Formula  Symmetry  System  experimental value  Functional  Remark  Result
ThTl3  Pm-3m  (111) facet, 5.5 Å thick film  -  DFT-r2SCAN  -  E_surf 0.81 J/m²
NbCoTe2  -  Ni substituting for Co in a sheet, 1 in 8  -  DFT-PBEsol  -  work function Φ 4.44 eV
CrPtTe4  P-3m1  (10-10) surface, 13.7 Å film  -  DFT-PBE  -  electronic DOS in a window of about ±0.2 eV centered on the Fermi energy 0.484 states/eV per atom; spin polarization ratio near the Fermi energy 17.81 %; largest single-site spin moment (m_max) 3.188 Bohr magnetons
IrNiGaBi  Pmn2_1  -  -  PET-OMat-S (machine-learned potential)  -  heat of formation -0.07 eV/atom
Sc2InN3  Immm  S substituting for N (site 1 of 2), 1 in 15  -  DFT-r2SCAN  -  theoretical maximum gap around the Fermi energy 1.603 eV; theoretical energy gap between occupied and unoccupied states 0.000 eV
wurtzite CdS  P6_3mc  (11-20) facet, 4.1 Å thick film  CdS (P63mc): electron affinity 4.5 eV  DFT-PBEsol  -  electron affinity 3.79 eV
AgPS3  C2/m  (010) facet, 6.7 Å thick film  -  LAK  doubtful: it includes the strain energy of another functional's geometry  E_surf 0.15 J/m²
wurtzite InN  P6_3mc  (10-10) facet, 9.2 Å thick film  InN (P63mc): electron affinity 5.8 eV (approximate value)  DFT-PBE  -  electron affinity 4.75 eV
W3MoO12  P4  vanadium atom occupying a tungsten lattice site (site 3 of 3), on 1 of 6 sublattice sites  -  DFT-PBE  doubtful: the moment doesn't fit the electron count, so bands are partly filled on this k-mesh  M_tot per cell 0.556 Bohr magnetons; largest single-site spin moment (m_max) 0.083 Bohr magnetons
Ca3Ag3AsP2  P3  Va_P^0 (next to 6 Ag and 3 Ca), vs. pure elements, 27 atoms/cell  -  PW91  doubtful: it includes the strain energy of another functional's geometry  E_f 1.88 eV
CdCoF4  Cmmm  (010) facet, 13.9 Å thick film  -  RPBE  -  electron affinity 5.10 eV
SbOBr  P4/nmm  2D sheet, 2-layer  -  DFT-HSE06  -  theoretical direct band gap 3.113 eV
CdMg2O3  Cm  -  -  PBE0@PBE  -  theoretical Eg 3.55 eV
Ag4IBr3  Pm-3m  -  -  DFT-PBEsol  -  density 6.938 g/cm^3; ⟨dNN⟩ 2.880 Å; unit cell dimension a 5.759 Å; mean bond length at the Br site for 6-fold coordination 2.880 Å; mean bond length at the I site for 6-fold coordination 2.880 Å
CoFe  P-6m2  (11-20) facet, 8.6 Å thick film  -  DFT-PBE  doubtful  electronic DOS in a window of about ±0.2 eV centered on the Fermi energy 2.447 states/eV per atom
AuZnGa  -  (10-10)-cut slab, slab thickness of about 12 Å, indexed in the ordered cell, Au atoms nearest the surface replaced with Cu  -  DFT-PBEsol  -  electronic DOS in a window of about ±0.2 eV centered on the Fermi energy 0.379 states/eV per atom